Simulation summary

## amorphous InGaZnO4 (cooled at 3 K/ps), O atom (bonded to 2 Ga and 1 Zn; 2.76 Å from the defect) at an O vacancy (charge 0; the missing O was bonded to 1 Ga and 3 Zn; nearest metals Ga at 1.6 Å, Zn at 1.8 Å, Zn at 1.8 Å, Zn at 3.1 Å and Ga at 3.4 Å)
r²SCAN results
remark: such values missed their lab check; a learned potential made the glass
quadrupole coupling C_Q of ¹⁷O: 4.99 MHz
field-gradient asymmetry η: 0.33

## amorphous In-Ga-Zn oxide (In:Ga:Zn = 2:1:1), O atom (bonded to 3 In and 1 Zn; to 2 In and 1 Zn without the defect; 3.45 Å from the defect) at interstitial H (charge -1; as a hydroxyl; nearest metals In at 2.6 Å, Zn at 2.6 Å, In at 2.6 Å, In at 2.6 Å and Zn at 2.7 Å)
HSE06 on r2SCAN geometries results
remark: such values missed their lab check; a learned potential made the glass; it may ionize in a larger cell; metals trap two of the electrons, and in HSE06 such forms are almost never as stable as charge +1
quadrupole coupling C_Q of ¹⁷O: 1.69 MHz

## amorphous InZnO_x (In/Zn = 2/1), O atom (bonded to 1 In and 3 Zn; 3.36 Å from the defect) at interstitial H (charge -1; as H on metal; nearest metals Zn at 1.6 Å, Zn at 1.7 Å, In at 3.0 Å, Zn at 3.3 Å and In at 3.4 Å)
r²SCAN results
remark: such values missed their lab check; a learned potential made the glass; usually not the lowest form at this charge
quadrupole coupling C_Q of ¹⁷O: 1.17 MHz
field-gradient asymmetry η: 0.16

## amorphous oxide with a metal composition of In:Ga:Zn = 2:1:2, O atom (bonded to 4 In; 3.29 Å from the defect) at interstitial H (charge -1; as a hydroxyl; nearest metals Ga at 2.3 Å, In at 2.4 Å, In at 2.6 Å, Zn at 2.7 Å and In at 2.9 Å)
r²SCAN results
remark: such values missed their lab check; a learned potential made the glass; metals trap two of the electrons, and in HSE06 such forms are almost never as stable as charge +1
quadrupole coupling C_Q of ¹⁷O: -1.42 MHz
field-gradient asymmetry η: 0.23

## amorphous oxide with a metal composition of In:Ga:Zn = 3:1:2, O atom (bonded to 3 In at 2.04 to 2.36 Å), defect-free, quenched sample 2
LAK on r2SCAN geometries results
remark: such values missed their lab check; a learned potential made the glass
quadrupole coupling C_Q of ¹⁷O: 4.80 MHz

## amorphous oxide with a metal composition of In:Ga:Zn = 4:2:3, O atom (bonded to 1 In, 1 Ga and 1 Zn at 1.83 to 2.12 Å), defect-free, quenched sample 3
r2SCAN with semicore states results
remark: such values missed their lab check; a learned potential made the glass
quadrupole coupling C_Q of ¹⁷O: 4.50 MHz

## amorphous oxide with a metal composition of In:Ga:Zn = 1:3:2, O atom (bonded to 1 In, 1 Ga and 1 Zn at 1.84 to 2.09 Å), defect-free, quenched sample 4
LAK on r2SCAN geometries results
remark: such values missed their lab check; a learned potential made the glass
quadrupole coupling C_Q of ¹⁷O: 4.67 MHz

## amorphous InGaO_x (In/Ga = 1/1), O atom (bonded to 2 In and 2 Ga; 3.25 Å from the defect) at an O vacancy holding two H (charge +2; as one H on metal and a hydroxyl; the missing O was bonded to 1 In and 2 Ga; nearest metals In at 2.0 Å, Ga at 2.2 Å, Ga at 2.2 Å, Ga at 3.2 Å and In at 3.3 Å)
LAK on r2SCAN geometries results
remark: such values missed their lab check; a learned potential made the glass; the structure isn't a minimum in HSE06
quadrupole coupling C_Q of ¹⁷O: -1.72 MHz